1. CsRbWMo₂Tc₃Sb₃Se₃ in P2₁/m: r2SCAN+rVV10 (remark: the magnetic order is undecided) net moment 0.03 μB/atom
2. Cu₁₃O₁₂(O₂) in P1̄: r2SCAN+U+rVV10 net moment 0.00 μB/atom
3. InS in I4/mmm: r2SCAN+rVV10 net moment 0.00 μB/atom
4. Na₃Sc₈Zr₃S₁₆ in P6₃/mmc: r²SCAN net moment 0.00 μB/atom
5. Li2HgS2 in C2/m: r2SCAN+rVV10 net moment 0.00 μB/atom
6. Sr₃CuMgP₂F₃ in P3̄m1: r²SCAN net moment 0.00 μB/atom
7. Cs₁₆K₂Ti₄O₁₇ in P1̄: r²SCAN net moment 0.00 μB/atom
8. Ti₂Ga₅Ge in P4₂/nnm: r²SCAN net moment 0.00 μB/atom
9. 1T-GeS₂ in P3̄m1: vdW-DF-cx net moment 0.00 μB/atom
10. Zn23SiSe18S6 in Cm: r2SCAN+rVV10 net moment 0.00 μB/atom
11. NaScSn in P4/nmm: r²SCAN net moment 0.00 μB/atom
12. ilmenite-type TiSnO3 in R-3: r2SCAN+U+rVV10 net moment 0.00 μB/atom
13. NaV₂O₅ in Pmmn: r²SCAN net moment 0.00 μB/atom
14. TaCo₃ in P6₃/mmc: r²SCAN net moment 0.46 μB/atom
15. CsIr2Al9 in I41/amd: r²SCAN net moment 0.00 μB/atom
16. Ag8Cd3MnSn3SiTe12S4 in Pm: r2SCAN+rVV10 net moment 0.00 μB/atom
17. MgCo₃ in Cmcm: r²SCAN (remark: the magnetic order is undecided) net moment 0.00 μB/atom
18. NaSr₂La₅Zn₁₆Al₈ in P4/mmm: r2SCAN+rVV10 (remark: the magnetic order is undecided) net moment 0.02 μB/atom
19. Pd₄₈Zn₆As in Pmm2: r²SCAN (remark: the magnetic order is undecided) net moment 0.14 μB/atom
20. NaNd₂FeO₆ in Cm: r2SCAN+U (remark: 4f moments left out) net moment 0.00 μB/atom
21. YMg₁₅ in P3m1: r²SCAN net moment 0.00 μB/atom
22. Ba7SrPb6Ti2O24 in Cm: HSE06 net moment 0.00 μB/atom
23. Mo₃IrPtB₃ in R3m: r²SCAN net moment 0.00 μB/atom
24. SiO₂ in R3̄m: r²SCAN net moment 0.00 μB/atom
25. Cu₂AuTe₃ in Cmcm: r2SCAN+D4 net moment 0.00 μB/atom
26. Ba2PbTiO6 in Fm-3m: r2SCAN+rVV10 net moment 0.00 μB/atom
27. BeSiSb₂ in I4̄2d: r2SCAN+rVV10 net moment 0.00 μB/atom
28. CsCdGa3Sn4Te4 in P-3m1: r2SCAN+rVV10 net moment 0.00 μB/atom
29. La3NiAlS7 in P63: r²SCAN net moment 0.00 μB/atom
30. ordered In₀.₅Al₀.₅P in F4̄3m: r2SCAN+rVV10 net moment 0.00 μB/atom
31. Sb2As2OSe2S3 in P21: r2SCAN+D4 net moment 0.00 μB/atom
32. Ni9Be3Si4 in P4/mmm: r²SCAN net moment 0.00 μB/atom